DFT results

Sc3HfCu2 in P4/mmm | GGA-PBEsol (remark: without LO-TO splitting) | highest zone-center phonon 223 cm-1
In₂V₂O₇ in C2/m | PET-OMat-S (machine-learned potential) (remark: without LO-TO splitting) | highest zone-center phonon 751 cm-1
HfCo₆Ga₅ in Cmmm | PET-OMat-S (machine-learned potential) (remark: without LO-TO splitting) | highest zone-center phonon 252 cm-1
CaMg2Cu2 in C2/m | SevenNet-l3i5 (machine-learned potential) (remark: without LO-TO splitting) | highest zone-center phonon 236 cm-1